Formula & Symmetry & Functional & Reflectance (450 nm) [%] & Reflectance (550 nm) [%] & Reflectance (633 nm) [%] & Reflectance (650 nm) [%] \\
\hline
CaGa$_{2}$Zn$_{3}$ & C2/m & r2SCAN meta-GGA & 61 & 59 & 59 & 59 \\